According to PET-MAD-S 1.6+D3(BJ) (machine-learned potential), Sr2SnCl8 [C2/m] has an enthalpy of formation of -2.1 eV/atom.

At the DFT-PBEsol level, Nb2Mo5 [C2/m] (-3% biaxial strain in the (001) plane) shows a near-Fermi-level density of states (DOS, window half-width ≈ 0.2 eV) of 0.528 states/eV per atom, a strain energy per atom of 42.37 meV per atom and an average of the two in-plane principal stresses (tension taken as positive) of -14.76 GPa.

According to mBJ, monoclinic Li4Si2S5O [Cm] (remark: doubtful) has an electron band mass of 0.81 mₑ.

At the HSE06+D3 level, C8H12S4 [P-1] (at 1.5 GPa) shows a longest C bond length in the first coordination shell of 1.608 Å and a volumetric strain of -11.58 %.

According to WC, trigonal Ti2CN [P3m1] has a near-Fermi-level density of states (DOS, window half-width ≈ 0.4 eV) of 0.366 states/eV per atom.

At the r2SCAN+D3(BJ) level, triclinic C9F5N [P-1] shows an enthalpy of formation of -0.3 eV/atom.

At the DFT (r2SCAN) level, orthorhombic La4GeAsSe2 [Cmmm] shows a density ρ of 6.081 g/cm³ and a mean nearest-neighbour distance of 3.071 Å.

At the WC level, H8As2ClF [F-43m] shows a calculated energy band gap of 4.7 eV.

At the rMS-RPBEl level, Na2MgHgF6 [R3] (R3 order with 77% unlike pairs) (remark: doubtful: it includes the strain energy of another functional's geometry) shows a total energy with respect to the R3 configuration with 100% unlike-atom pairs of -2.116 meV per atom.

At the hybrid DFT (HSE06) level, monoclinic ScC2 [C2/c] shows a near-Fermi-level density of states (DOS, window half-width ≈ 0.2 eV) of 0.224 states/eV per atom.

According to MS2, an isolated sheet of TaWS2Se2 has a near-Fermi-level density of states (DOS, window half-width ≈ 0.2 eV) of 0.487 states/eV per atom.

At the DFT (r2SCAN) level, hcp cadmium metal [P63/mmc] (under an applied pressure of 3 GPa) (remark: doubtful: the k-mesh, or the interpolation on it, may be too coarse) shows a volumetric strain of -6.332 %.

At the DFT (r2SCAN) level, LuCu2Si [Cmcm] (+2% biaxial strain in the (100) plane, other dimensions held) shows a near-Fermi-level density of states (DOS, window half-width ≈ 0.2 eV) of 0.364 states/eV per atom, a strain energy per atom of 8.026 meV per atom and an average of the two in-plane principal stresses (tension taken as positive) of 4.644 GPa.

According to DFT (r2SCAN), an isolated sheet of VBr3 (vanadium tribromide) (with the lattice vectors of VCl3) has a net spin moment of 0.5 μB per atom.

According to hybrid DFT (HSE06), BaCdTiSe4 [P21/m] has a calculated energy band gap of 2.3 eV.

At the PET-OMat-S (machine-learned potential) level, cubic Be4FeSi [F-43m] (remark: without LO-TO splitting) shows a highest optical phonon frequency at Γ of 941 cm^-1.

According to HSE06+D3, SeO2 [Pmc21] (-1.5% biaxial strain in the (100) plane) has an energy at which optical absorption first reaches 10 per micrometre of 5.680 eV, an optical reflectivity at a wavelength of 589 nm of 10.15 %, an index of refraction n for 589 nm light of 1.935, an Im(ñ) at 589 nm of 0.000, an index of refraction n for 193 nm light of 2.460 and an Im(ñ) at 193 nm of 0.907. Experiment gives unstrained SeO2 (P42/mbc) a refractive index of 1.76 (at 589 nm).

At the PET-OMAD-S (machine-learned potential) level, tetragonal PtZn8 [I4/mmm] shows a bulk modulus B of 106 GPa.

At the hybrid DFT (HSE06) level, monoclinic K2TeBr4I2 [C2/m] ((010) biaxial strain, ε = -3%) shows a longest Te bond length in the first coordination shell of 2.922 Å and a (010) out-of-plane strain of 2.795 %.

At the hybrid DFT (HSE06) level, cubic Ba3SnO5 [P-43m] shows an average volume per atom of 21 Å3/atom.

According to DFT-PBEsol, monoclinic GaAl5P4As2 [Cm] ((001) biaxial strain, ε = -2%) has an average volume per atom of 21 Å3/atom.

At the HSEsol level, tetragonal Ti2Ni4AlGa [P4/mmm] (remark: doubtful: it relaxed to a cell whose proportions differ from the given one's by over 8%) shows an average volume per atom of 12 Å3/atom.

According to hybrid DFT (HSE06), triclinic Ca2AlCrF10 [P-1] (under an applied pressure of 3 GPa) has a net spin moment of 0.2 μB per atom.

According to hybrid DFT (HSE06), rhombohedral CaLa2MnO6 [R-3] has a net spin moment of 0.3 μB per atom.

According to DFT-PBEsol, orthorhombic Ta2P [Pnma] has an enthalpy of formation of -0.7 eV/atom.

According to PET-OMat-S (machine-learned potential), rhombohedral Nb2CoNiSi2 [R-3m] has an elastic tensor component C44 of 58.93 GPa, a VRH Poisson's ratio of 0.358, a longitudinal sound velocity vl (polycrystalline) of 5.922 km/s, a transverse acoustic velocity vT in polycrystalline form of 2.782 km/s and a Debye temperature (elastic) of 373.8 K.

According to hybrid DFT (HSE06), tetragonal Ta4Pd [I4/m] has a near-Fermi-level density of states (DOS, window half-width ≈ 0.2 eV) of 0.673 states/eV per atom, a G_Hill of 65.03 GPa, an E_Hill of 176.7 GPa, an elastic tensor component C11 of 288.1 GPa, an elastic tensor component C12 of 153.3 GPa and an elastic tensor component C13 of 177.4 GPa.

According to DFT (LDA), monoclinic GaAlN2 [Cm] ((100) biaxial strain, ε = +1.5%) has an electron band mass of 0.24 mₑ.

At the r2SCAN+D3(BJ) level, rhombohedral CB4Cl6O [R3m] (under an applied pressure of 1 GPa) (remark: doubtful) shows a harmonic mean of the directional hole effective masses of 5.735 mₑ.

At the AM05 level, orthorhombic MgZn5S6 [C222] shows a harmonic mean of the directional hole effective masses of 0.412 mₑ.

According to PET-MAD-S 1.6 (machine-learned potential), orthorhombic Pd2AgSn [Pmmm] has an enthalpy of formation of -0.3 eV/atom.

At the SG4 level, orthorhombic Co3NiIn12 [Amm2] (under an applied pressure of 3 GPa) shows a near-Fermi-level density of states (DOS, window half-width ≈ 0.4 eV) of 0.431 states/eV per atom.